{"compound": "Al2HfO5", "space_group": "Cmcm", "method": "DFT (r2SCAN)", "elastic shear modulus [GPa]": 85, "Young's modulus [GPa]": 220}
{"compound": "Zr4Ta4C7", "space_group": "I4/mmm", "method": "DFT (r2SCAN)", "elastic shear modulus [GPa]": 177, "Young's modulus [GPa]": 432}